Computed values

formula; space group; functional; result
Ga4BNP4; R3m; PBEsol; atomic volume 16.5 Å³/atom
Ag2SnSSe2; Cmc2_1; B3PW91; theoretical electronic band gap 1.25 eV
Hf3Zr3Ge2Si; P-62m; r2SCAN+rVV10; electronic density of states near the Fermi level (within about 0.2 eV) 0.441 states/eV per atom
LaCN2Cl; P2_1/m; revTPSS; theoretical electronic band gap 3.41 eV